We ran r2SCAN ΔSCF on interstitial lithium complexed with barium substituting for hafnium in monoclinic HfO$_{2}$ in P2$_{1}$/c (charge -1, atom: Li with 5 O at 1.83 to 2.27 Å and 4 Hf at 2.62 to 2.78 Å, part of the defect) (remark: such values missed their lab check, which had only other elements) and found that its Li 1s XPS chemical shift vs. Li on the Hf site (q = -3) is 0.41 eV, its initial-state term of ΔE$_{B}$(Li 1s) (reference: Li on the Hf site, defect charge -3) is 1.15 eV and its final-state screening term in ΔE$_{B}$(Li 1s) relative to Li_Hf(q = -3) is -0.74 eV.